alpha-Al2O3 (R-3c), Mo on Al's site, charge 0, spin 3/2, about C3 symmetry, nucleus: Al with 6 O at 1.84 to 1.97 Å, 2.84 Å from the atom with the most spin, mean of 3 alike
functional: HSE06 hybrid DFT
aluminum-27 nuclear quadrupole coupling eQV_zz/h: -1.91 MHz
η$_{Q}$: 0.52
Voronoi spin population of the atom: 0.004 electrons
spin-up minus spin-down s occupation in the atom's PAW sphere: 0.001 electrons
net p-electron spin within the atom's projector augmented-wave sphere: -0.001 electrons
d-orbital spin population in the atom's PAW sphere: 0.001 electrons

wurtzite aluminum nitride, zirconium-silicon pair (Zr$_{\mathrm{Al}}$–Si$_{\mathrm{Al}}$), charge +1, spin 1/2, about C1 symmetry, nucleus: Al with 4 N at 1.87 to 1.92 Å, 2.99 Å from the atom with the most spin
functional: r2SCAN on HSE06 geometries
aluminum-27 nuclear quadrupole coupling eQV_zz/h: -3.76 MHz
Voronoi spin population of the atom: 0.013 electrons